First-principles data

Crystal & Symmetry & Functional & Largest paramagnetic-state d-shell local moment at long times [Bohr magnetons] & Largest instantaneous d-shell moment m$_{inst}$ [Bohr magnetons] & m*/m$_{band}$ \\
\hline
Co-Ni-Pt compound CoNiPt$_2$ & P-1 & PBEsol+DMFT & 1.403 & 1.840 & 2.536 \\